Computed values

compound	space group	system	method	remark	result
V2OSeI2	P4mm, tetragonal	-	DFT-PBE	-	volume per atom 24.7 Å³ per atom
Zr2SiGe	Pmmm	-	PW91	-	DOS near EF (about ±0.2 eV) 0.389 states/eV per atom
SnZnO2	C2/m	-	r²SCAN+D3(BJ)	-	volume per atom 13.0 Å³ per atom
V2RuFe	P4/mmm, tetragonal	+1.6% biaxial strain in the (100) plane	DFT-PBEsol	-	DOS near EF (about ±0.2 eV) 1.204 states/eV per atom; spin polarisation in the vicinity of the Fermi level 43.71 %; max. atomic spin moment ms 1.330 Bohr magnetons; strain energy 6.146 meV per atom; avg. in-plane stress (+ = tension) 5.418 GPa
InSc2AlN4	P-4m2	+1.5% biaxial strain in the (001) plane	r²SCAN0	doubtful: the k-points may have missed a band edge, or a crossing of bands	computed Eg 3.99 eV
TiSiN2O	Cc	+2.4% biaxial strain in the (010) plane, other dimensions held	DFT-r2SCAN	-	average distance from each atom to its closest neighbor 1.727 Å; shortest Ti nearest-neighbour distance 1.845 Å; first-shell Ti bond distance (max.) 1.960 Å
Sn3GeO8	P2	+2% uniaxial strain along [010]	DFT-PBEsol	-	volume per atom 11.3 Å³ per atom
CuIn4	C2/m, monoclinic	-	DFT-PBEsol	-	DOS near EF (about ±0.2 eV) 0.441 states/eV per atom